DFT results

compound, symmetry, functional, result
SrCo3O13P3, "P21/m, #11", r2SCAN+U, calculated least direct gap slope with log volume -5.02 eV; log moment slope with log volume 0.18; hydrostatic bulk modulus 87.9 GPa
Al4GaAgS8, "P-42m, #111", r²SCAN, calculated least direct gap slope with log volume 2.39 eV; hydrostatic bulk modulus 42.9 GPa
defect chalcopyrite CdGa2Te4, I-4, r2SCAN+rVV10, calculated least direct gap slope with log volume -2.72 eV; hydrostatic bulk modulus 33.3 GPa
SrCu3Sn4O12, Im-3, r²SCAN, calculated least direct gap slope with log volume -6.78 eV; log moment slope with log volume 0.05; hydrostatic bulk modulus 199 GPa